Simulation summary

1. B jump along Si(0)-Si(II)-O in model E of the Si(110)–SiO2 interface with a net charge of +1 (entry no. 21, Si-Si distance 2.37 Å, Si-O-Si angle 134°): HSE06 (VASP, on relaxed structures) reaction energy ΔE for the diffusion step 0.729 eV, diffusion barrier 2.18 eV